| formula | space group | system | theory | remark | E_form [eV/atom] |
|---|---|---|---|---|---|
| tetragonal SnTaBa2O6 | #123 | 2/2 SL | MACE-MPA-0 (machine-learned potential) | - | -2.70 |
| cubic MgCuBe4 | #216 | - | DFT (PBEsol) | doubtful: it includes the strain energy of another functional's geometry | -0.02 |
| In2NAs | P-4m2 | - | optB88-vdW | - | 0.06 |
| trigonal ZnCd2Se3 | #156 | - | DFT (PBEsol) | - | -0.57 |
| orthorhombic PdPtSiGe | #26 | 1/1 SL | SCAN | doubtful: it includes the strain energy of another functional's geometry | -0.62 |
| PdAuCu2Sn4 | P2/m | 1 + 1 superlattice | r2SCAN meta-GGA | doubtful: it includes the strain energy of another functional's geometry | -0.14 |
| tetragonal Sn2KCsI6 | #123 | 1/1 SL | LAK | doubtful: it includes the strain energy of another functional's geometry | -1.10 |
| orthorhombic ordered Zr0.5Ti0.5Ge | #51 | - | DFT (PBE) | doubtful: it includes the strain energy of another functional's geometry | -0.51 |
| monoclinic Ga3In3P5As | #8 | 1/1 SL | rSCAN | doubtful: it includes the strain energy of another functional's geometry | -0.42 |
| trigonal GaIn2N3 | #156 | - | PBE+D3 | doubtful: it includes the strain energy of another functional's geometry | -0.10 |
| tetragonal SnGeSeTe | #99 | - | r2SCAN meta-GGA | doubtful: it includes the strain energy of another functional's geometry | -0.20 |
| monoclinic Sc4GaYN6 | #10 | 1/1 SL | DFT (PBE) | - | -1.51 |
| ZrSnS2Se2 | P3m1 | - | rev-vdW-DF2 | - | -1.01 |
| trigonal InAlGa2N2As2 | #156 | 1/1 SL | DFT (PBE) | - | 0.00 |
| orthorhombic HfYC4 | #47 | - | DFT (PBEsol) | - | 0.18 |
| CdCl2 | - | atomically thin sheet | PET-OMAD-S+D3(BJ) (machine-learned potential) | - | -1.10 |